| compound | space group | theory | remark | result | expt. |
|---|---|---|---|---|---|
| ordered ZrAs₀.₂₅P₀.₇₅ | P-3m1 | r2SCAN meta-GGA | - | mean atomic volume 19 Å^3/atom | - |
| TlCuAuO4 | C2/c | r2SCAN meta-GGA | - | mean atomic volume 12 Å^3/atom | - |
| Se8IBr | P1 | r2SCAN+D4 | - | calculated density 4.64 g cm⁻³ | - |
| arsenic pentafluoride (AsF₅) | P6₃/mmc | r2SCAN+rVV10 | - | ΔE_f -2.2 eV per atom | - |
| Cs₄Rb₃Fe₂F₁₁ | I4/mmm | r2SCAN+U | the magnetic order is undecided | maximum magnetic moment on an individual atom 3.43 μB; J_s 0.00 T | - |
| Hf₃Ir₅B₂ | P4/mbm | DFT (PBE) | - | calculated density 17.23 g cm⁻³; energy relative to the most stable decomposition products 89 meV/atom; crystal binding energy relative to isolated atoms 7.65 eV per atom; density of states at the Fermi energy 0.30 per eV per atom | - |
| Mn₄Si | I4/m | DFT-LDA | - | net magnetization after relaxing the spin orientations 0.00 T; energy gain of the most stable spin configuration, collinear or otherwise, over ferromagnetic alignment 175 meV per magnetic atom | - |
| Rb3Ac2Ta3O12 | R3m | r2SCAN meta-GGA | - | calculated density 7.68 g cm⁻³; crystal binding energy relative to isolated atoms 6.40 eV per atom | - |
| BaMgGe | P4/nmm | DFT (PBE) | - | calculated density 4.45 g cm⁻³; crystal binding energy relative to isolated atoms 2.92 eV per atom; density of states at the Fermi energy 0.10 per eV per atom | density 4.54 g/cm³ (anti-PbFCl type, directly measured density) |
| Y₂Mn₆O₉ | C2/m | a learned potential, on a structure that the potential relaxed and DFT didn't | - | MLIP-relaxed volume (no DFT relaxation) 11.65 Å^3/atom; E_f (MLIP energy and geometry, not DFT-relaxed) -2.538 eV per atom; energy relative to competing phases from a machine-learning potential, on a geometry optimized with the potential but not with DFT 74 meV/atom | - |
| Sc4Ni3Al5 | Pm | DFT (PBE) | - | calculated energy gap 0.0 eV | - |
| YbSbO4 | Cmmm | HSE06 hybrid DFT | - | maximum magnetic moment on an individual atom 0.98 μB; J_s 0.15 T | - |
| PH2Cl2 | P1 | r2SCAN+D4 | - | calculated minimum direct band gap 3.56 eV | - |
| KCo₂ScS₄ | P-3m1 | r2SCAN meta-GGA | - | net magnetization per magnetic atom after relaxation of the spin directions 0.00 μB | - |
| gallium phosphate (GaPO₄) | Cmm2 | r2SCAN meta-GGA | - | calculated density 2.06 g cm⁻³; energy relative to the most stable decomposition products 32 meV/atom; crystal binding energy relative to isolated atoms 5.21 eV per atom | GaPO4 (P3121): density 3570 kg/m³ |
| Mn₂WO₆ | P-31c | r2SCAN+rVV10 | - | mean atomic volume 11 Å^3/atom | - |